Computed values

HSE06 run on AgCuHgSiS4 (space group I-4), (112) facet, S-terminated, with 2 S beneath, from the bulk band edges finished: electron affinity = 4.89 eV
r2SCAN+rVV10 with HSE06 band edges run on Rb6InP3S14 (space group C2/c), As_S center, 8f site at (0.13, 0.39, 0.24), most favorable growth conditions for the defect finished: formation energy with Fermi level at valence band top (charge +1) = 0.18 eV, formation energy with Fermi level at valence band top (charge 0) = 0.85 eV, formation energy with Fermi level at valence band top (charge -1) = 2.65 eV
r²SCAN run on NiRhP (space group P4/nmm), V_P^{0} center, P-rich limit finished: defect formation energy = 3.72 eV
r²SCAN run on aluminium nitride, V_Al-Ga_Al complex (remark: Ga_Al–v_Al can rearrange into a lower defect) finished: transition level above valence band (+1/0) = 0.34 eV, transition level above valence band (0/-1) = 1.51 eV, transition level above valence band (-1/-2) = 1.93 eV, transition level above valence band (-2/-3) = 2.40 eV
r2SCAN with HSE06 band edges run on Mg5ZnO6 (space group C2/m), Li_Zn center (remark: further charges may be stable) finished: zero phonon line (electron capture at charge 0) = 4.75 eV, relaxation energy (electron capture at charge 0) = 1.16 eV, mean phonon energy (electron capture at charge 0) = 68 meV, lower bound on the Huang Rhys factor (electron capture at charge 0) = 16.9, classical barrier to nonradiative capture (electron capture at charge 0) = 2.79 eV, emission peak if radiative (electron capture at charge 0) = 3.59 eV
r²SCAN run on diamond cubic Si (space group Fd-3m), As on Si's site next to Zn on Si's site finished: transition level above valence band (0/-1) = 0.17 eV
r2SCAN+rVV10 run on LaScC (space group Pmmn) finished: volume = 23.0 Å³ per atom
r²SCAN run on ordered Hf0.5Zr0.5O2 (space group Pc), Si_Hf-La_Zr complex, modeled as an ordered alloy (remark: the host may rearrange around La_Zr–Si_Hf(+1)) finished: binding energy (positive if they attract) (La_Zr(0) + Si_Hf(+1) → La_Zr–Si_Hf(+1)) = 0.97 eV
r²SCAN run on clinopyroxene CaMgGe2O6, (110) facet, O-terminated, with Mg beneath finished: calculated gap at face = 3.75 eV
HSE06 run on GaAlSb2 (space group P-4m2), interstitial Sb finished: zero phonon line (hole capture at charge -1) = 0.66 eV, relaxation energy (hole capture at charge -1) = 0.13 eV, mean phonon energy (hole capture at charge -1) = 25 meV, classical barrier to nonradiative capture (hole capture at charge -1) = 0.56 eV, emission peak if radiative (hole capture at charge -1) = 0.53 eV, emission width at 300 K (hole capture at charge -1) = 0.20 eV
r²SCAN run on Nb3Se4 (space group P63/m), isolated Mn impurity (remark: it replaces Nb) finished: heat of solution at saturation = 0.82 eV, change of volume = 6.8 Å³ per solute atom, solute moment = 4.1 μB
r2SCAN+U run on MnSc2SnO6 (space group R3), (01-12) facet, O-terminated, with O and 2 Sc beneath, from the bulk band edges finished: electron affinity = 1.98 eV